{"formula": "SiC", "sg": "P-6m2", "case": "at 1 GPa", "xc": "r2SCAN+rVV10", "change in volume [%]": -3.103}
{"formula": "VF₅ (vanadium(V) fluoride)", "sg": "No. 85", "case": "under an applied pressure of 3 GPa", "xc": "HSE06+D3", "change in volume [%]": -16.96}